Computed values

At the r²SCAN level, B diffusing interstitially in zirconium in No. 194 (highest-energy transition state of (001) in-plane migration, B neighboring 6 Zr) shows a ħω of B (softer of two modes perpendicular to the path, fixed host) of 56 meV and an upper local-mode energy ħω_⊥ of boron transverse to the path (frozen host) of 74 meV. At the r²SCAN level, B diffusing interstitially in tantalum disilicide in No. 180 (at the highest saddle for in-plane diffusion in (001), B coordinated by 2 Si and 1 Ta, host Si displaced off lattice sites) shows a ħω of B (softer of two modes perpendicular to the path, fixed host) of 53 meV and an upper local-mode energy ħω_⊥ of boron transverse to the path (frozen host) of 109 meV.